1. diamond cubic Si, O–Zn defect pair (O_i–Zn_Si), charge -1, spin 1/2, about Cs symmetry, nucleus: Si with 4 Si at 2.36 to 2.37 Å, 3.87 Å from the atom with the most spin, mean of 2 alike: PBEsol on HSE06 geometries net spin within the atom's Voronoi cell 0.027 electrons
2. gas-phase dissociative ionization e⁻ + LaH(OMe)2 → LaH(OMe) + OCH3⁺ (rearranged) + 2 e⁻: PBE0-D3(BJ)//ωB97X-D3(BJ) (remark: not checked against measurements) thermochemical threshold at 0 K 11.91 eV
3. H2S adsorbed on bare β-Mo2N(001), coverage 0.69 per nm², intact: RPBE (remark: the same calculation in r2SCAN+rVV10 missed its lab check; the surface is metastable, as it has a lower form; at best metastable, as a reacted form is lower in r2SCAN+rVV10; a bond of the surface opens) ΔE_ads (negative means binding) -0.45 eV
4. Al0.75Sc0.25N (wurtzite), La content 2.08% of cation sites, cell and ions relaxed to zero stress, single Al35Sc12LaN48 SQS cell: r2SCAN+rVV10 mean basal-plane Born effective charge of Al (⊥ c) 2.62 e, mean Z*_∥(Al), parallel to c 2.74 e, mean basal-plane Born effective charge of Sc (⊥ c) 3.01 e, mean Z*_∥(Sc), parallel to c 3.26 e, mean basal-plane Born effective charge of La (⊥ c) 3.82 e, mean Z*_∥(La), parallel to c 3.87 e
5. Al(Me-amd)(CH3)2* on mixed Al/Ir-terminated IrAl(110), Me-amd: N,N'-dimethylacetamidinate: rev-vdW-DF2 shortest Al–Ir bond length between adsorbate and surface 2.44 Å, d_min(Al_ads-Al_surf) 2.76 Å, shortest C–Ir bond length between adsorbate and surface 2.23 Å, shortest N–Al bond length between adsorbate and surface 2.01 Å, maximum Al–C bond distance in the adsorbate 2.42 Å, intra-adsorbate Al–N bond length 2.02 Å
6. Cu in place of one Sc atom 2.6 Å below the Sc-terminated ScSi(010) surface, axes c < a < b: rev-vdW-DF2 (remark: this method missed its lab check on pure metals) Cu-for-Sc substitution energy vs. solid copper and scandium 2.66 eV
7. amorphous In-Ga-Zn oxide (In:Ga:Zn = 2:2:1), O atom (neighbours Ga at 1.95 Å (which has 5 O), Zn at 2.09 Å (5 O), In at 2.11 Å (5 O), In at 2.15 Å (6 O)), defect-free, quenched sample 6: r²SCAN (remark: not checked against measurements; a learned potential made the glass) ΔE_B(O 1s, initial state) with respect to the pristine-film O average -0.11 eV
8. gas-phase dissociative electron attachment e⁻ + SnCl2(OMe) → SnCl(OMe) + Cl⁻: CCSD(T)//ωB97X-D3(BJ) (remark: not checked against measurements) thermochemical threshold at 0 K -1.81 eV
9. 3C-GaP, Sn substituting for Ga (SnGa): r²SCAN number of unpaired electrons in the +1 charge state 0.0, number of unpaired electrons in the 0 charge state 1
10. the gas-phase dissociation GeCp2 → GeCp + Cp: PBE0-D3(BJ)//ωB97X-D3(BJ) (remark: not checked against measurements) bond dissociation energy at 0 K 2.75 eV
11. a-In–Ga–Zn–O with cation ratio In:Ga:Zn = 1:1:2, O atom (neighbours Zn at 1.88 Å (which has 3 O), Zn at 1.93 Å (5 O), Zn at 1.94 Å (4 O); 3.32 Å from the defect) at an O vacancy (charge 0; the missing O was bonded to 2 In and 2 Zn; nearest metals Zn at 1.7 Å, In at 2.0 Å, In at 2.1 Å, Zn at 2.4 Å and In at 3.2 Å): r2SCAN ΔSCF (remark: not checked against measurements; a learned potential made the glass) O 1s binding energy relative to the average for oxygen in the defect-free film -1.13 eV
12. cubic Y2O3 (space group Ia-3), interstitial K: r²SCAN (remark: this charge state isn't settled) shortest K–O separation, defect charge 0 2.43 Å, shortest K–O separation, defect charge -1 2.43 Å
13. CH3C(CH3)NH on Al-terminated Al3Ta(110): rev-vdW-DF2 (remark: this method missed its lab check) binding energy to the surface (negative if bound) -1.26 eV, formation energy E_f with respect to gaseous CH4, NH3 and H2 1.86 eV
14. CCCHCHCC(ads) → CCHCHCC(ads) + C(ads) on mixed-terminated (Al/Ni) NiAl(110): harmonic transition-state theory on rev-vdW-DF2 (remark: this method missed its lab check on barriers) log10 of the rate constant of the forward reaction in s⁻¹ at 200 °C -6.6, log10 of the rate constant of the forward reaction in s⁻¹ at 300 °C -3.2, log10 of the rate constant of the forward reaction in s⁻¹ at 400 °C -0.9, log10 of the site-normalized backward rate constant in s⁻¹ at unit coverages, 300 °C 1.8
15. Co (space group P63/mmc), free-standing 0.93 nm diameter [10-10] nanowire, 28 atoms per repeat, 300 K, current along the wire: RPBE on rescaled PBEsol geometries (remark: not checked against measurements) conductance in the ballistic limit 8.46 G₀, ballistic conductance normalised to cross-sectional area 0.918 ×10¹⁵ S/m², ratio of ballistic conductance per cross-sectional area to that of the bulk 0.886, fraction of bulk conductivity at the same constant scattering time 0.923, ratio of majority-spin to total ballistic conductance 55 %
16. VN (space group P-6m2), Co migration by the vacancy mechanism, on V's site, paired with a vacancy of V: r²SCAN (remark: not checked against measurements) solute–vacancy binding energy (positive = attractive) 0.25 eV